| crystal | symmetry | system | theory | computed energy gap [eV] |
|---|---|---|---|---|
| ReNCl4 | I4, tetragonal | 6 GPa | HISS | 1.99 |
| Pb4Ge3Sn | R3m, rhombohedral | - | r²SCAN | 0.00 |